Calculated properties

According to transition-state theory on optB88-vdW//r2SCAN+rVV10, the reaction [C4H9S]* + MoOCl4 → Cl* + [C4H9S]MoOCl3 at a full inhibitor layer of butanethiol (bound by BuSH → C4H9S* + ½ H2; 5.6 per nm²) on TiN(100) (clean surface) (1.78 nm² cell, gas at 10 Pa) (remark: not checked against measurements; in the adsorbed product the ligand only bridges to the surface; other bonds change too; the reference layer relaxed to a lower form; with estimated vibrations) has an Arrhenius activation energy of the gaseous product's desorption step, 400 °C of 1.28 eV and a log10(k<sub>des</sub>/s⁻¹) of the gaseous product at 400 °C of 11.0.
According to transition-state theory on optB88-vdW//r2SCAN+rVV10, the reaction OH* + HexSH → C6H13S* + H2O (HexSH = hexanethiol) on SiOCH, modeled as methylated amorphous SiO<sub>2</sub> with 2.8 Si-CH<sub>3</sub> and 1.4 OH per nm² (1.45 nm² cell, gas at 10 Pa) (remark: not checked against measurements; one patch of a glass that a learned potential made; the slab may have a lower form) has an Arrhenius activation energy of the gaseous product's desorption step, 250 °C of 0.29 eV and a log10(k<sub>des</sub>/s⁻¹) of the gaseous product at 250 °C of 11.6.
At the transition-state theory on r2SCAN+rVV10 level, the reaction Si-H* + HfCl4 → Si-Cl* + HfHCl3 on β-Si<sub>3</sub>N<sub>4</sub>(0001) with Si-H and NH surface densities of 6.0 and 6.0 nm⁻² (1.50 nm² cell, gas at 10 Pa) (remark: not checked against measurements) shows an Arrhenius activation energy of the gaseous product's desorption step, 250 °C of 0.63 eV, a log10 of the pre-exponential factor for product desorption in s⁻¹ at 250 °C of 17.5 and a log10(k<sub>des</sub>/s⁻¹) of the gaseous product at 250 °C of 11.4.
At the transition-state theory on rev-vdW-DF2//r2SCAN+rVV10 level, the reaction C11H19O2* + H* → Hthd at a full inhibitor layer of 2,2,6,6-tetramethyl-3,5-heptanedione (enol) (bound by Hthd + OH* → C11H19O2* + H2O; 1.8 per nm²) on amorphous Al<sub>2</sub>O<sub>3</sub> surface with an OH density of 7.2 nm⁻² (1.11 nm² cell) (remark: r2SCAN+rVV10 missed its lab check on layers' densities and losses; one patch of a glass that a learned potential made; the slab has a lower form) shows an Arrhenius activation energy of the gaseous product's desorption step, 250 °C of 1.23 eV and a log10(k<sub>des</sub>/s⁻¹) of the gaseous product at 250 °C of 6.6.
At the transition-state theory on ωB97M-V//r2SCAN+rVV10 level, the reaction O-H* + Ru(EtCp)(dmpd) → O-Ru(EtCp)* + Hdmpd (Ru(EtCp)(dmpd) = (2,4-dimethylpentadienyl)(ethylcyclopentadienyl)ruthenium) on amorphous HfO<sub>2</sub> surface with an OH density of 6.7 nm⁻² (1.19 nm² cell, gas at 10 Pa) (remark: not checked against measurements; one patch of a glass that a learned potential made) shows an Arrhenius activation energy of the gaseous product's desorption step, 250 °C of 0.88 eV and a log10(k<sub>des</sub>/s⁻¹) of the gaseous product at 250 °C of 11.6.
At the transition-state theory on HSE06-D3(BJ)//r2SCAN+rVV10 level, the reaction Ru(tmm)(CO)3 → Ru(tmm)(CO)2* + CO (Ru(tmm)(CO)3 = tricarbonyl(trimethylenemethane)ruthenium) at a full inhibitor layer of 3-hexyne (bound by hexyne + H* → C6H11*; 2.7 per nm²) on amorphous TiO2 with 4.1 OH per nm² (1.46 nm² cell, gas at 10 Pa) (remark: not checked against measurements; one patch of a glass that a learned potential made; with estimated vibrations) shows an Arrhenius activation energy of the gaseous product's desorption step, 250 °C of 0.24 eV and a log10(k<sub>des</sub>/s⁻¹) of the gaseous product at 250 °C of 12.0.
According to transition-state theory on rev-vdW-DF2//r2SCAN+rVV10, the reaction [C4H9O3P]H* + Hf(NEtMe)4 → [C4H9O3P]Hf(NEtMe)3* + HNEtMe (Hf(NEtMe)4 = tetrakis(ethylmethylamido)hafnium) at a full inhibitor layer of butylphosphonic acid (bound by BuPO3H2 → PC4H10O3* + ½ H2; 5.4 per nm²), less one molecule per cell, on bare Cu(111) (1.48 nm² cell, gas at 10 Pa) (remark: not checked against measurements; a chelated product may be lower; a product has no bond to the surface, and might desorb; the reference layer relaxed to a lower form; the separated products may be too high; with estimated vibrations) has an Arrhenius activation energy of the gaseous product's desorption step, 250 °C of 0.74 eV and a log10(k<sub>des</sub>/s⁻¹) of the gaseous product at 250 °C of 7.8.
At the transition-state theory on r2SCAN+rVV10 level, the reaction C3H7O* → C3H6O + H* at a full inhibitor layer of isopropanol (bound by iPrOH → C3H7O* + ½ H2; 3.8 per nm²) on clean Ru(0001) surface (1.57 nm² cell) (remark: this method missed its lab check on layers' densities and losses) shows an Arrhenius activation energy of the gaseous product's desorption step, 250 °C of 0.84 eV, a log10 of the pre-exponential factor for product desorption in s⁻¹ at 250 °C of 17.3 and a log10(k<sub>des</sub>/s⁻¹) of the gaseous product at 250 °C of 9.3.